Simulation summary

According to DFT (r2SCAN), IrWO5 (space group Amm2) has an electronic density of states near the Fermi level (within about 0.4 eV) of 0.248 states/eV per atom.